First-principles data

Crystal, Space group, Case, Method, Remark, Result, expt.
AuSnBi, P3m1, -, HSE06 hybrid DFT, -, theoretical band gap Eg 0.00 eV, -
HfSn2NbS8, C2/m, -, PET-OMAD-S (machine-learned potential), without LO-TO splitting, highest-frequency Γ mode without LO–TO splitting 333 cm^-1, -
Li2AgAsSeS3, Cm, -, HSE06 hybrid DFT, -, theoretical minimum direct band gap 2.489 eV; optical transition energy (median) 5.914 eV, -
C26H8Cl2F14N2O4, P-1, -, HSE06+D3(BJ), -, average volume per atom 11.8 Å³/atom, -
Ta2O5, C2/m, at 12 GPa, DFT (PBEsol), -, threshold energy for strong absorption (10 per micrometer) 3.291 eV; refractive index at 589 nm 2.572; extinction coefficient κ (λ = 589 nm) 0.010; refractive index at 193 nm 2.004, "Ta2O5 (phase not stated) at ambient pressure: refractive index 2.24 (single crystal, at 514.5 nm)"
Ta2TiSiC4, P3m1, P3m1 order with 30% unlike pairs, HSE06 hybrid DFT, doubtful: it includes the strain energy of another functional's geometry, enthalpy of formation -0.11 eV atom⁻¹, -
Zr2IrNiGe4, Pm, +3% uniaxial strain along [001], DFT-LDA, -, N(E) within ~0.2 eV of EF 0.372 states/eV per atom, -
HfZrNi2Au, Cmmm, -, WC+SOC, -, N(E) within ~0.2 eV of EF 0.588 states/eV per atom, -
Ir2ZnAl, P4/mmm, -, DFT-LDA, doubtful: it includes the strain energy of another functional's geometry, ΔE relative to the Fm-3m configuration 13.07 meV atom⁻¹, -
Sn3S3Se2Te, P3m1, -, rev-vdW-DF2, -, average volume per atom 25.5 Å³/atom, -
Na4MgSi2Se6, C2, -1% uniaxial strain along [100], HSE06 hybrid DFT, -, theoretical band gap Eg 3.78 eV, "unstrained Na4MgSi2Se6 (monoclinic, C2): band gap 2.85 eV"
LaCoGe, P4/nmm, spins alternating (001) planes, HSE06 hybrid DFT, -, theoretical band gap Eg 0.00 eV, -